{"compound": "rhombohedral NbTiN2", "space_group": "R-3m, #166", "method": "DFT-r2SCAN", "theoretical band gap [eV]": 0.00}